ordinary-density a-SiO₂ from a bond-switching model, with one extra Co atom (midgap Fermi level) was studied in DD-PBE0 on r2SCAN geometries (remark: not checked against measurements; the glass is a bond-switching model), where its most stable charge state equals 1 e.

Substitutional Cu on the Si site at the C core of the basal 90° Shockley partial dislocation in SiC in P6₃mc (4H polytype, Burgers vector 1/3⟨1-100⟩, line along ⟨11-20⟩, glide plane (0001), core structure: glide set, with the single-period reconstruction, one defect per 12.3 Å of line) was studied in HSE06 on r2SCAN geometries (remark: not checked against measurements), where its most stable charge state (at the core, Fermi level at mid-gap) equals 0.00 e, its most stable charge state (in the bulk, Fermi level at mid-gap) equals -1 e, its transition level above the bulk valence band (+1/0, at the core) equals 0.80 eV, its transition level above the bulk valence band (0/-1, at the core) equals 1.64 eV, its transition level above the bulk valence band (-1/-2, at the core) equals 2.07 eV and its transition level above the bulk valence band (+1/0, in the bulk) equals 0.05 eV.